{"compound": "H at an interstitial site in amorphous In-Hf oxide (In:Hf = 5:1 at. ratio)", "system": "total charge 0, r(In–H) = 2.10 Å, r(H···O) = 1.89 Å to the nearest O", "method": "r2SCAN meta-GGA", "remark": "a learned potential made the glass", "Bader charge on H [e]": -0.06}
{"compound": "an O vacancy holding one H in amorphous Ga-Zn oxide (Ga:Zn = 5:1)", "system": "charge 0, with H bonded to Ga at 1.65 Å, Ga at 1.95 Å, and 2.55 Å from the nearest O", "method": "r2SCAN meta-GGA", "remark": "a learned potential made the glass", "Bader charge on H [e]": -0.43}